First-principles data

formula & symmetry & method & a-axis length [angstrom] & measured \\
\hline
fcc Ca & Fm-3m & HSE06 & 5.595 & a = 5.588 Å (ccp, 298 K, average of several determinations) \\